DFT results

HSE06 run on orthorhombic TaMo₂WTe₈ (#44) finished: calculated band gap = 0.0 eV
PBEsol run on delta-TaNi₃, uniaxially strained by -1% along [100] finished: calculated band gap = 0.0 eV
HSE06 run on C12H4I4O2S4 (P-1), at 8 GPa finished: calculated band gap = 0.0 eV
OFR2 run on orthorhombic Cr₄CoNiB₄ (#47), under biaxial strain of +2% in the (100) plane, other dimensions fixed finished: calculated band gap = 0.0 eV
HSE06+D3(BJ) run on trigonal NbSn₃Se₆Te₂ (#156) finished: calculated band gap = 0.0 eV
rev-vdW-DF2 run on orthorhombic WSi₂ (#62), +0.8% (001) biaxial strain finished: calculated band gap = 0.0 eV [measured: WSi2 (hexagonal, P6222): band gap 0.4 eV (film, from temperature dependence of resistivity, resistivity versus temperature)]
HSE06 run on orthorhombic WAlO₄ (#44) finished: calculated band gap = 0.0 eV
HSE06 run on tetragonal PtF₄ (#109) finished: calculated band gap = 3.4 eV